As2P (space group Cm) by r2SCAN+rVV10 and r2SCAN → elastic constant C46 6.1 GPa
InPSe₂S₂ (space group C2, #5) by r2SCAN+rVV10 and r2SCAN → elastic constant C44 20.3 GPa, elastic constant C55 16.1 GPa, elastic constant C66 23.1 GPa, elastic constant C15 -3.5 GPa, elastic constant C25 -1.2 GPa, elastic constant C35 -2.0 GPa
Mg₂Sn₂AsP₃ (space group C2, #5) by r2SCAN+rVV10 and r2SCAN → elastic constant C44 36.3 GPa, elastic constant C55 24.6 GPa, elastic constant C66 38.8 GPa, elastic constant C15 -11.8 GPa, elastic constant C25 1.1 GPa, elastic constant C35 9.4 GPa
Zn4CoO5 (space group P3m1) by r2SCAN+U and PBEsol+U → elastic constant C11 207 GPa, elastic constant C12 129 GPa, elastic constant C13 114 GPa, elastic constant C33 218 GPa, elastic constant C44 35.9 GPa, elastic constant C14 -0.9 GPa
Cu₆GeWS₈ (space group P6₃mc, #186) by r2SCAN meta-GGA → elastic constant C11 104 GPa, elastic constant C12 48.7 GPa, elastic constant C13 42.7 GPa, elastic constant C33 121 GPa, elastic constant C44 25.5 GPa
ordered InAs₀.₂₅P₀.₇₅ (space group Amm2, #38) by r2SCAN+rVV10 and r2SCAN → elastic constant C11 119 GPa, elastic constant C12 31.2 GPa, elastic constant C13 54.0 GPa, elastic constant C22 119 GPa, elastic constant C23 54.2 GPa, elastic constant C33 95.7 GPa
cubic gallium arsenide by r2SCAN meta-GGA → elastic constant C11 117 GPa, elastic constant C12 50.3 GPa, elastic constant C44 60.4 GPa; vs lab value: C11 = 118.8 GPa (single crystal, 293 K, ultrasonic), C12 = 56.6 GPa (zincblende), C44 = 60 GPa (zincblende, 298 K)
MgCd2Te3 (space group Cc) by r2SCAN+rVV10 and r2SCAN → elastic constant C46 -5.2 GPa
ordered Hf₀.₅Zr₀.₅O₂ (space group P2₁, #4) by r2SCAN meta-GGA → elastic constant C11 403 GPa, elastic constant C12 130 GPa, elastic constant C13 143 GPa, elastic constant C22 396 GPa, elastic constant C23 108 GPa, elastic constant C33 374 GPa
Mg2(AsO4)F (space group Cc) by r2SCAN meta-GGA → elastic constant C46 3.8 GPa
GaO (gallium monoxide) (space group Imm2, #44) by r2SCAN meta-GGA → elastic constant C44 38.3 GPa, elastic constant C55 62.8 GPa, elastic constant C66 28.9 GPa
Cu₂HgSiSe₂S₂ (space group C2, #5) by r2SCAN meta-GGA → elastic constant C11 108 GPa, elastic constant C12 61.8 GPa, elastic constant C13 47.6 GPa, elastic constant C22 98.7 GPa, elastic constant C23 62.5 GPa, elastic constant C33 107 GPa